DFT results

compound  case  method  remark  binding energy against the free atom (positive if bound) [eV]
Ta adatom on single-layer 1T-HfS2  unreacted with the surface  DFT-PBEsol  the same calculation in r2SCAN+rVV10 missed its lab check  6.35
single Rh adatom on clean NiAl(110)  unreacted with the surface  RPBE  the same calculation in r2SCAN+rVV10 missed its lab check  4.10
single Rh adatom on clean Si(100)-p(2×2) with buckled dimers  including any reaction with the surface  rev-vdW-DF2  the same calculation in r2SCAN+rVV10 missed its lab check; an atom lies within the surface; it reacts with the surface, and a lower structure may well be missing  5.58
Ag/Ag(111), single adatom  unreacted with the surface  DFT-PBEsol  the same calculation in r2SCAN+rVV10 missed its lab check  2.34
single Ru adatom on bare C54-TiSi2(001)  including any reaction with the surface  DFT-PBEsol  the same calculation in r2SCAN+rVV10 missed its lab check; may include a change of the surface itself; it reacts with the surface, and a lower structure may well be missing; the thin slab distorts; the surface is metastable, as it has a lower form  8.24
lone aluminum adatom on monolayer WSe2  unreacted with the surface  DFT-PBEsol  the same calculation in r2SCAN+rVV10 missed its lab check  1.24
single Ru adatom on α-cristobalite SiO2(101) with 4.9 single silanols per nm²  unreacted with the surface  r²SCAN+rVV10  this method missed its lab check; may include a change of the surface itself; rests on an intact structure that is metastable against reacting with the surface  0.76
lone titanium adatom on monolayer WS2  unreacted with the surface  HSE06+D3(BJ)//r²SCAN+rVV10  the same calculation in r2SCAN+rVV10 missed its lab check  1.84
single Ag adatom on θ-TaN(0001), with a full layer of NH in the places of the next N  unreacted with the surface  RPBE  the same calculation in r2SCAN+rVV10 missed its lab check; an idealized termination  0.17
a single Ru adatom on bare IrO2(110)  unreacted with the surface  DFT-PBEsol  the same calculation in r2SCAN+rVV10 missed its lab check; may include a change of the surface itself; the thin slab distorts  4.79
a single In adatom on Ru(0001), with a quarter layer of O in hcp hollows (2×2)  unreacted with the surface  DFT-PBEsol  the same calculation in r2SCAN+rVV10 missed its lab check  3.10
single Ir adatom on bare wurtzite ZnO(10-10)  unreacted with the surface  r²SCAN+rVV10  this method missed its lab check; rests on an intact structure that is metastable against reacting with the surface  2.76
a single Ir adatom on chlorinated monoclinic HfO2(-111), with 2.3 terminal Cl and 6.9 bridging Cl per nm²  including any reaction with the surface  rev-vdW-DF2  the same calculation in r2SCAN+rVV10 missed its lab check; it reacts with the surface, and a lower structure may well be missing  4.32
a single Rh adatom on Ta(110)  unreacted with the surface  RPBE  the same calculation in r2SCAN+rVV10 missed its lab check  6.16
single Au adatom on clean GaN(10-10)  unreacted with the surface  rev-vdW-DF2  the same calculation in r2SCAN+rVV10 missed its lab check  2.00
a single Ta adatom on bare α-Al2O3(0001)  unreacted with the surface  rev-vdW-DF2  the same calculation in r2SCAN+rVV10 missed its lab check  3.75